{"formula": "Sc2Ga3AlN6", "sg": "C2/m", "xc": "HISS+SOC", "computed electronic band gap [eV]": 3.55}
{"formula": "Ba2SrAg2", "sg": "P4/mbm", "case": "neutral Ba on the Sr site, supercell size: 30 atoms", "xc": "r2SCAN+SOC", "D(E) averaged from about 0.4 eV below to about 0.4 eV above E_F [states/eV per atom]": 0.774}
{"formula": "hafnon (HfSiO4)", "xc": "M06", "computed largest gap near E_F [eV]": 7.984, "computed E_gap (HOMO-LUMO) [eV]": 7.984, "experiment": "HfSiO4 (amorphous): band gap 6.0 eV"}
{"formula": "MgLaPd2Ge2", "case": "(10-10) film, about 8 Å thick (on the ordered crystal's own axes)", "xc": "r²SCAN", "computed electronic band gap [eV]": 0.00}
{"formula": "MnRhTe", "sg": "F-43m", "xc": "PET-OMat-S (machine-learned potential)", "remark": "without LO-TO splitting", "highest-frequency Γ mode without LO–TO splitting [1/cm]": 181}
{"formula": "Cs2TeO2F4(010)", "sg": "C2/m", "case": "film thickness 6.3 Å", "xc": "PBEsol", "computed smallest direct gap [eV]": 3.357}
{"formula": "Ge2Te3", "sg": "R-3m", "xc": "r2SCAN+rVV10", "remark": "doubtful: two programs disagree under rev-vdW-DF2", "lattice constant c [Å]": 29.75, "average interlayer spacing [Å]": 9.918}
{"formula": "ScRh2Pt", "sg": "P4/mmm", "xc": "r²SCAN", "heat of formation [eV per atom]": -0.84}
{"formula": "CdGa2SnO6", "sg": "C2/c", "case": "(001) surface, 11.1 Å film", "xc": "PBEsol", "EA [eV]": 5.47}
{"formula": "Nb5S2", "sg": "I4/mmm", "xc": "PBEsol", "heat of formation [eV per atom]": -0.63}
{"formula": "MgHfZn2(110)", "sg": "Fm-3m", "case": "film thickness 4.6 Å", "xc": "r²SCAN", "D(E) averaged from about 0.2 eV below to about 0.2 eV above E_F [states/eV per atom]": 0.825}
{"formula": "PtB(100)", "sg": "I4/mmm", "case": "film thickness 5.7 Å", "xc": "HSE06", "computed electronic band gap [eV]": 0.00}